{"compound": "isolated Mg atom on free-standing monolayer octahedral (1T) PtSe₂ with one Pt site vacant", "system": "where it lands from above", "method": "r2SCAN+rVV10", "remark": "this method missed its lab check", "height above the sheet's mid-plane [Å]": 2.74}
{"compound": "isolated Ga atom on free-standing monolayer octahedral (1T) PtSe₂ with one Pt site vacant", "system": "at the transition state for passing through", "method": "r2SCAN+rVV10", "height above the sheet's mid-plane [Å]": 2.66, "Bader charge of Ga [e]": 0.68, "Hirshfeld moment of Ga [μB]": 0.02, "net spin moment [μB]": 1, "shortest Ga-Se distance [Å]": 2.52, "deformation energy of the sheet [eV]": 0.56}
{"compound": "isolated Ca atom on free-standing monolayer octahedral (1T) PtSe₂ with one Pt site vacant", "system": "where it lands from below", "method": "r2SCAN+rVV10", "remark": "this method missed its lab check; the atom pulls one of the sheet's from its place", "height above the sheet's mid-plane [Å]": -0.95}
{"compound": "lone cadmium atom on a free-standing one-layer 1T-PtS₂ membrane with one missing S atom in the top face", "system": "where it lands from above", "method": "r2SCAN+rVV10", "remark": "this method missed its lab check", "height above the sheet's mid-plane [Å]": 1.70}
{"compound": "one cesium atom on free-standing monolayer 1H-WSe₂ with a vacancy of one tungsten and three of its selenium neighbours (cut from the upper face)", "system": "at the transition state for passing through", "method": "r2SCAN+rVV10", "remark": "the saddle is unconfirmed", "height above the sheet's mid-plane [Å]": -0.80, "Bader charge of Cs [e]": 0.65, "Hirshfeld moment of Cs [μB]": 0.01, "net spin moment [μB]": 1, "shortest Cs-Se distance [Å]": 3.02, "shortest Cs-W distance [Å]": 3.20}
{"compound": "isolated Sc atom on free-standing monolayer octahedral (1T) PtSe₂ with one Pt site vacant", "system": "where it lands from above", "method": "r2SCAN+rVV10", "remark": "this method missed its lab check; the atom pulls one of the sheet's from its place", "height above the sheet's mid-plane [Å]": 0.12}
{"compound": "one Nb atom on free-standing monolayer 1H-MoSe2 with a vacancy of one Mo and three of its Se neighbours (cut from the upper face)", "system": "where it lands from above", "method": "r2SCAN+rVV10", "remark": "this method missed its lab check", "height above the sheet's mid-plane [Å]": 0.28}
{"compound": "one Re atom on free-standing monolayer 1T-HfS2 with one S vacancy in the upper face", "system": "at the transition state for passing through", "method": "r2SCAN+rVV10", "height above the sheet's mid-plane [Å]": 0.03, "Bader charge of Re [e]": -0.33, "Hirshfeld moment of Re [μB]": 0.44, "net spin moment [μB]": 1, "shortest Re-Hf distance [Å]": 2.40, "shortest Re-S distance [Å]": 2.42}
{"compound": "one Hf atom on suspended single-layer 1H-MoSe₂ with one O substituting for Se on the upper side", "system": "at its deepest site", "method": "r2SCAN+rVV10", "remark": "at its deepest site the atom has taken the place of one Mo, which it pushed off; a lower state that displaces an atom of the sheet isn't counted", "height above the sheet's mid-plane [Å]": -0.54, "Bader charge of Hf [e]": 1.80, "Hirshfeld moment of Hf [μB]": 0.00, "net spin moment [μB]": 0.0, "shortest Hf-O distance [Å]": 2.25, "shortest Hf-Se distance [Å]": 2.54}
{"compound": "one Sr atom on free-standing monolayer 1H-WS2 with two neighbouring S vacancies in the upper face", "system": "where it lands from above", "method": "r2SCAN+rVV10", "remark": "this method missed its lab check", "height above the sheet's mid-plane [Å]": 2.79}
{"compound": "one H atom on free-standing monolayer 1H-WSe2 with one Se vacancy in the upper face", "system": "at the transition state for passing through", "method": "r2SCAN+rVV10", "remark": "the highest hop lies on one face, not in the crossing", "height above the sheet's mid-plane [Å]": -2.76, "Bader charge of H [e]": 0.01, "magnetic moment in the PAW sphere of H [μB]": 0.00, "shortest distance from the guest H to the sheet's Se [Å]": 1.48, "largest displacement of an atom of the sheet [Å]": 0.23, "deformation energy of the sheet [eV]": 0.54}
{"compound": "one Ar atom on free-standing monolayer h-BN with a triangular 16-atom hole (ten B and six N) whose 12 rim atoms are replaced by O", "system": "the relaxed defect's two sides differ, and one is called the upper, in its physisorption well on the upper side", "method": "r2SCAN+rVV10", "height above the sheet's mid-plane [Å]": 2.35, "lateral distance from the defect's centre [Å]": 2.99, "Bader charge of Ar [e]": 0.00, "shortest distance from the guest Ar to the sheet's O [Å]": 3.42, "shortest distance from the guest Ar to the sheet's B [Å]": 3.70, "largest displacement of an atom of the sheet [Å]": 0.05}